First-principles data

| crystal | space group | system | method | result |
|---|---|---|---|---|
| Cd$_4$MnSe$_5$ (cadmium manganese selenide) | No. 160 | P = 1 GPa | revPBE | calculated band-gap energy 0.24 eV |
| TiPtTe$_4$ (titanium platinum telluride) | No. 10 | - | PBE | net magnetic moment μ 0.00 μB per atom |